DFT results

With DFT (PBEsol), we obtain for Cd at the Mn position in Heusler MnCo2Ge (1 out of 8) a DOS within ~0.4 eV of EF of 0.460 states/eV per atom, a degree of spin polarisation around EF of 52.05 %, a total magnetization of the cell of 35.01 μ_B and a maximum local spin moment of 3.005 μ_B. Calculations on the barium iridium gallium nitride Ba2IrGaN [P4/mmm, #123] with TM (remark: doubtful: the cell's symmetry or starting geometry may have kept it from a lower structure) yield a DOS within ~0.4 eV of EF of 0.600 states/eV per atom.